crystal, space group, case, theory, remark, result, expt.
ScPS2, Cm, -, PBEsol, doubtful, mean electronic dielectric constant ε_∞ 8.189; n_∞ (orientational average) 2.862, -
BaSe2, I4/mmm, -, PBEsol, doubtful, mean electronic dielectric constant ε_∞ 6.370; n_∞ (orientational average) 2.524, -
chalcopyrite ZnGeP2, I-42d, "-1.5% biaxial strain in the (001) plane, other dimensions held", PBEsol, doubtful, mean electronic dielectric constant ε_∞ 12.09; n_∞ (orientational average) 3.476, "unstrained ZnGeP2 (chalcopyrite, I-42d): electronic permittivity 10.07, refractive index 3.09"
CuYBaSe3, Cmcm, "(001) biaxial strain, ε = -1%", PBEsol, doubtful, mean electronic dielectric constant ε_∞ 8.027; n_∞ (orientational average) 2.833, -
Cs2RbGaF6, C2/m, -, r2SCAN, -, mean electronic dielectric constant ε_∞ 2.213; n_∞ (orientational average) 1.488, -
pyrochlore Ti2Lu2O7, -, -0.5% uniaxial strain parallel to [001], r2SCAN, -, mean electronic dielectric constant ε_∞ 5.474; n_∞ (orientational average) 2.340; refractive index difference n_e − n_o -0.006, -
Cu3K2RbCl6, C2/m, -, r2SCAN, -, mean electronic dielectric constant ε_∞ 2.212; n_∞ (orientational average) 1.487, -
ordered MgSe0.25Te0.75, I-42m, "(001) biaxial strain, ε = +1.6%", r²SCAN+D4, -, mean electronic dielectric constant ε_∞ 4.831; n_∞ (orientational average) 2.198; refractive index difference n_e − n_o -0.009, -
Zn2SrCl2F4, Cm, -, PBEsol, -, mean electronic dielectric constant ε_∞ 2.803; n_∞ (orientational average) 1.674, -
InYNa2I6, R3, -, PBEsol, -, mean electronic dielectric constant ε_∞ 4.578; n_∞ (orientational average) 2.140, -
SnIn2CdO6, R3, -1.5% uniaxial strain parallel to [1-100], PBEsol, doubtful, mean electronic dielectric constant ε_∞ 5.103; n_∞ (orientational average) 2.259, -
SrAlInSnO6, R3, -, LDA, -, mean electronic dielectric constant ε_∞ 4.199; n_∞ (orientational average) 2.049; refractive index difference n_e − n_o -0.013, -
CdPb2S3, Immm, "(001) biaxial strain, ε = +3%", PBEsol, doubtful, mean electronic dielectric constant ε_∞ 14.19; n_∞ (orientational average) 3.767, -
GaYAg2Se4, I-4, -, PBEsol, doubtful, mean electronic dielectric constant ε_∞ 7.870; n_∞ (orientational average) 2.805, -
KAuTe2, P4/mbm, -, PBEsol, doubtful, mean electronic dielectric constant ε_∞ 11.06; mean phonon thermal conductivity κ_ph at a temperature of 300 K 1.163 W/(m K); κ_ph(300 K) perpendicular to the c axis 0.364 W/(m K); phonon thermal conductivity along the c-axis at 300 K 2.760 W/(m K); isotropic average of the lattice thermal conductivity tensor at 300 K in the absence of isotopic disorder 1.167 W/(m K); n_∞ (orientational average) 3.325, -
Ga2CuS3Br, Cm, -, r²SCAN+D3(BJ), doubtful, mean electronic dielectric constant ε_∞ 5.809; n_∞ (orientational average) 2.410, -
K4ICl7, P1, -, PBEsol, -, mean electronic dielectric constant ε_∞ 3.523; n_∞ (orientational average) 1.877, -
Cs2GeF2Cl4, I4/mmm, at 2 GPa, r2SCAN, -, mean electronic dielectric constant ε_∞ 2.666; n_∞ (orientational average) 1.633; refractive index difference n_e − n_o -0.065, -
KAgCdSe2, P2/c, -, r²SCAN+D4, -, mean electronic dielectric constant ε_∞ 4.905; n_∞ (orientational average) 2.215, -
Cs2KLa3Te6, C2/m, -, r2SCAN, -, mean electronic dielectric constant ε_∞ 5.447; n_∞ (orientational average) 2.334, -
SrGeF, R-3m, -, PBEsol, doubtful, mean electronic dielectric constant ε_∞ 9.960; n_∞ (orientational average) 3.156, -
ordered Cd0.2Mg0.8O, I-4m2, shear strain of +2.25% between the [001] and [100] directions, r²SCAN+D4, -, mean electronic dielectric constant ε_∞ 3.245; n_∞ (orientational average) 1.802, -
PbNa2GeTe3Se, Cm, -, PBEsol, doubtful, mean electronic dielectric constant ε_∞ 12.53; n_∞ (orientational average) 3.540, -
Al3YN4, I-42m, with the lattice vectors of YGa3N4, EV93, -, mean electronic dielectric constant ε_∞ 5.468; n_∞ (orientational average) 2.338; refractive index difference n_e − n_o 0.009, -